r²SCAN gives interstitial O in Ti2NiAl in I4/mmm a binding energy for single-O insertion of 6.02 eV, a relaxation volume of one O interstitial of 2.4 Å³ and a change in the cell's net magnetic moment due to a single oxygen interstitial of 0.13 μ_B.

r2SCAN+D4 gives VSCl in C2/m an area-normalized exfoliation energy of 13.6 meV/Å^2.

derived from a search for surface states (r2SCAN) predicts that CuAlSiSe4 in I-4 has a fraction of the bulk semilocal band gap retained at the surface of 70 %.

r2SCANh predicts that Ca₈ScIn₁₅O₃₂ in R3̄m, #166 has a calculated fundamental gap including spin–orbit effects of 3.51 eV, a density of 5.47 g/cm^3 and a formation energy with respect to competing phases of 21 meV/atom.

r2SCAN, against HSE06's band edges gives an Al interstitial defect in FeSi-type ruthenium monosilicide in P2₁3, #198 a deepest defect transition level, from the nearer of the VBM and CBM of 0.32 eV.

r²SCAN gives the (001) surface of Ag2MgSnS4 in I-42m a surface energy γ of 0.32 J m⁻².

r²SCAN gives Sm2Ir2Ge in Immm an E_form of -0.86 eV/atom.

r2SCANh predicts that Ba₇CaCu₁₆O₁₆ in I4̄2m, #121 has an E_form of -1.52 eV/atom.

r²SCAN predicts that ZnMoN₂ in P6₃mc, #186 has a volume of 10.5 Å³ per atom.

PBEsol predicts that Cu₈Mg₄Ge₄Te₁₅Cl(101) in Cm, #8 has a surface energy γ of 0.33 J m⁻².

r2SCAN+rVV10 predicts that Pr₂InTe(101̄1) in R3̄m, #166 has a surface energy γ of 0.99 J m⁻².

r²SCAN gives RhRuS4 in P21/c a density of 6.03 g/cm^3, a formation energy with respect to competing phases of 53 meV/atom, a cohesive energy per atom of 4.51 eV/atom and a DOS at the Fermi level of 0.32 per eV per atom.

r²SCAN predicts that HfZr₅N₃(001) in C2/m, #12 has a surface energy γ of 2.32 J m⁻².

the study of doping limits (r2SCAN, against HSE06's band edges) gives orthorhombic perovskite scandium aluminate an n-type pinning energy below the CBM of 1.116 eV and an E_F − E_V at the p-type doping limit of 0.74 eV.

r2SCAN+U predicts that Sr₂Fe₂OSe₂F₂ in I4/mmm, #139 has a K_0 of 72 GPa.

r2SCAN+rVV10 gives the (11-20) surface of ZnTe in P63mc an IP of 5.42 eV. As measured, ZnTe (F-43m) has an ionisation energy of 5.79 eV.